Mg2NbN3 [Cmc21] was studied in r2SCAN, where its volume per atom equals 13.2 Å^3/atom.